compound & space group & system & method & remark & result \\
\hline
Cd3S5Se3Zn5 & Pm & P dopant on a Se site (P(Se)) (next to 3 Cd and 1 Zn), 1 in 6 & DD-RSH-CAM & doubtful & calculated widest gap near the Fermi level 1.611 eV; net spin moment of the cell 0.000 μB; largest spin moment on one atom 0.000 μB \\
C2UW & Pnma & (001) face, 11.0 Å film & SG4 & doubtful: it includes the strain energy of another functional's geometry & surface energy 3.50 J/m2 \\
Mn2CoSn & F-43m & (110) surface, 4.2 Å film & hybrid DFT (HSE06) & - & calculated band gap 0.00 eV \\
CoFeTiV & F-43m & - & DFT-LDA & - & density of states within about 0.2 eV of the Fermi level 0.988 states/eV per atom; mean Fermi velocity 2.283 10⁵ m/s; spin polarisation near the Fermi level 59.75 %; largest spin moment on one atom 1.066 μB \\
La2MgSn9 & P4/mmm & neutral Mg-on-La antisite (Mg(La)), 24-atom cell & hybrid DFT (HSE06) & - & density of states within about 0.4 eV of the Fermi level 0.409 states/eV per atom \\
Al3B2Fe5 & P4/mbm & O dopant on a B site (O(B)), 25% O & DFT (PBEsol) & - & lattice constant a 8.705 Å; lattice constant c 2.744 Å; mean distance from the doped site to its 6 nearest neighbours 2.127 Å; change in volume per atom 2.335 % \\
C4SiTiW2 & P3m1 & - & optPBE-vdW & doubtful: it includes the strain energy of another functional's geometry & formation energy 0.14 eV/atom \\
Co6ScTi5 & Immm & - & PET-OMat-S (machine-learned potential) & - & volume 13.6 Å³/atom \\
MoNTa & P4/nmm & vanadium dopant on a Ta site, 1 in 8 & DFT-LDA & - & density of states within about 0.4 eV of the Fermi level 0.323 states/eV per atom \\
Cu5Pd6V & Cmmm & (010) face, 17.5 Å film & HSE12s & - & density of states within about 0.2 eV of the Fermi level 0.258 states/eV per atom \\
Au16PdPt3U4 & P-43m & - & SevenNet-0 (machine-learned potential) & doubtful: the cell and its end members may not have kept one structure & energy of mixing from UPdAu4 and UPtAu4 in the F-43m structure -2.038 meV/atom \\
Be6NiO8 & Fm-3m & - & DFT (PBEsol) & - & highest zone-centre vibration of the computed cell 916.2 cm⁻¹; Poisson's ratio (Hill average) 0.242; longitudinal speed of sound in a polycrystal 9.975 km/s; transverse speed of sound in a polycrystal 5.816 km/s; elastic Debye temperature 1023 K \\
ScPt2Ga7 & I4/mmm & neutral Sc-on-Ga antisite (10-fold site), 30-atom cell & optPBE-vdW & - & density of states within about 0.4 eV of the Fermi level 0.295 states/eV per atom \\
InSe4Sn2 & I-42d & (110) face, 10.4 Å film & hybrid DFT (HSE06) & - & density of states within about 0.2 eV of the Fermi level 0.307 states/eV per atom \\
Cs2SbSnH & P-1 & Si substituting for Sb, 1 in 6 & DFT (PBEsol) & - & calculated gap between filled and empty levels 0.000 eV \\
Cr2NbMoN4 & P3m1 & - & PBEsol+DMFT & - & largest lasting moment of a d shell in the paramagnet 0.741 μB; largest instantaneous moment of a d shell 2.050 μB \\